Simulation summary

Calculations on Co substituting for Pt in PtN2O2 (R-3m) (1 in 7) with DFT-HSE06 (remark: doubtful: the run may have ended in a false, metastable or unconverged electronic or spin state) yield a theoretical largest energy gap near the Fermi level of 1.502 eV, a theoretical energy of the lowest unoccupied state relative to the highest occupied state of 1.053 eV, a net μ$_{spin}$ per cell of 1 μB and a largest single-site spin moment (m$_{max}$) of 1.831 μB.